First-principles data

copper disulfide in R-3m was studied in PET-OMAD-S (machine-learned potential), where its ΔE_f equals -0.2 eV per atom.
Within PET-OMat-S (machine-learned potential), VFe2Sn3 in Cmmm is found to have a ΔE_f of 0.0 eV per atom.
CsRbNb2N4 in F-43m was studied in rSCAN (remark: doubtful: it includes the strain energy of another functional's geometry), where its ΔE_f equals -1.0 eV per atom.
Ta5WAs6 in Amm2 was studied in MS-B86bl (remark: doubtful: it includes the strain energy of another functional's geometry), where its ΔE_f equals -0.4 eV per atom.